Compound  Functional  Minimum atom–atom distance between film and substrate [Å]
Fm-3m NaBr(100) on Pn-3m Cu2O(110), fit 2  r2SCAN+rVV10  2.33